{"compound": "Mg3InSc4Ni2", "space_group": "Amm2, no. 38", "method": "MACE-MPA-0 (machine-learned potential)", "remark": "doubtful: the cell and its end members may not have kept one structure", "energy of mixing from Mg2Sc2Ni and In2Sc2Ni in the I4/mmm structure [meV/atom]": -35.99}